First-principles data

## gaseous TaH2F3, name: trifluorodihydridotantalum
binary-encounter-Bethe (BEB) theory on G0W0 levels//ωB97X-D3(BJ) results
remark: not checked against measurements
electron-impact ionization rate constant (Maxwellian EEDF, Te = 2 eV): 5.8e-17 m³/s
electron-impact ionization rate constant (Maxwellian EEDF, Te = 3 eV): 7.2e-16 m³/s
electron-impact ionization rate constant (Maxwellian EEDF, Te = 5 eV): 6.5e-15 m³/s
electron-impact ionization rate constant (Maxwellian EEDF, Te = 10 eV): 4.3e-14 m³/s

## gaseous SnClBr, name: bromochlorotin
binary-encounter-Bethe (BEB) theory on G0W0 levels//ωB97X-D3(BJ) results
remark: not checked against measurements
electron-impact ionization rate constant (Maxwellian EEDF, Te = 2 eV): 4.6e-16 m³/s
electron-impact ionization rate constant (Maxwellian EEDF, Te = 3 eV): 3.7e-15 m³/s
electron-impact ionization rate constant (Maxwellian EEDF, Te = 5 eV): 2.2e-14 m³/s
electron-impact ionization rate constant (Maxwellian EEDF, Te = 10 eV): 1e-13 m³/s